A Ga atom (bonded to 4 O; to 5 O without the defect; 3.75 Å from the defect) at an O vacancy (charge 0; the missing O was bonded to 2 Ga and 1 Zn; nearest metals Ga at 1.5 Å, Ga at 1.6 Å, Zn at 2.7 Å, Ga at 3.0 Å and Ga at 3.5 Å) in amorphous In-Ga-Zn oxide (In:Ga:Zn = 1:4:1) was studied in r²SCAN (remark: not checked against measurements; a learned potential made the glass; with the core hole its sign may differ), where its initial-state Ga 1s core-level shift (CLS) from the mean Ga binding energy in the defect-free film equals 0.11 eV and its Ga 1s binding energy shift without final-state effects, relative to the same atom in the absence of the defect equals -0.14 eV.